DFT results

DD-PBE0 on r2SCAN+rVV10 geometries run on BaTiO3 (perovskite), (001)-oriented film under -3% biaxial strain, space group P4mm (remark: not checked against measurements) finished: calculated electronic band gap = 3.42 eV
HSE run on monoclinic P21/c HfO2 with 6.25% La substitution on the cation sublattice and, on the O sublattice, 1.56% charge-compensating plus 1.56% uncompensated vacancies, stress-free, Hf30La2O62 SQS supercell, one configuration (remark: not checked against measurements) finished: calculated electronic band gap (counting any defect levels) = 1.39 eV